First-principles data

DFT-PBEsol run on ordered InP0.75As0.25 (11-20) surface [R3m], 10.5 Å film finished: γ_surf = 0.6 J/m^2
DFT-r2SCAN run on Ti3FeAl3Si2 [P-62m], vanadium dopant on a titanium site, 5.56% V finished: a-axis length = 6.393 Å, lattice parameter c = 3.709 Å, average distance from the impurity site to the 11 nearest atoms = 2.770 Å, relative variation of the volume per atom = -0.497 %
DFT-r2SCAN run on La2Pd4Zn3In [P-4m2] finished: near-Fermi-level density of states (DOS, window half-width ≈ 0.4 eV) = 0.581 states/eV per atom
DFT-HSE06 run on Ti5Co6Cu [C2/m], neutral titanium-site vacancy (site 1 of 3), 24-atom cell finished: near-Fermi-level density of states (DOS, window half-width ≈ 0.4 eV) = 0.331 states/eV per atom
optPBE-vdW run on vanadium aluminium carbide MAX phase [P6_3/mmc], silicon dopant on a vanadium site, 1 in 16 finished: near-Fermi-level density of states (DOS, window half-width ≈ 0.4 eV) = 0.584 states/eV per atom
PET-MAD-S 1.6+D3(BJ) (machine-learned potential) run on In5NP4 [R3m] finished: bulk modulus = 75 GPa
DFT-PBEsol run on Ti2Al3 [P4/m], gallium dopant on an aluminum site (next to 6 Al and 6 Ti), 1 in 24 finished: near-Fermi-level density of states (DOS, window half-width ≈ 0.4 eV) = 0.616 states/eV per atom
WC run on Ca3RhIn3Ge2 [P-62m] (remark: doubtful: it includes the strain energy of another functional's geometry) finished: formation enthalpy = -0.6 eV atom⁻¹
N12 run on LaAu7Zn5 [C2], neutral Au vacancy (next to 9 Au, 1 La and 4 Zn), 26-atom cell, from the pure elements (remark: doubtful: it includes the strain energy of another functional's geometry) finished: formation energy E_f = 1.1 eV
DFT-r2SCAN run on RbAuCdS2 (0 0 1) surface [Pcca], 3.5 Å film finished: mean nearest-neighbour (NN) spacing = 2.552 Å, separation of the film's two opposite outermost atomic planes = 2.685 Å, shortest interatomic distance = 2.326 Å
DFT-r2SCAN run on YTaN2 (11-20) surface [P6_3/mmc], 7.9 Å film finished: γ_surf = 2.3 J/m^2
DFT-r2SCAN run on RhCo2Ni2Al5 [P4/mmm], (101) surface, 11.2 Å film (remark: doubtful) finished: workfunction = 4.2 eV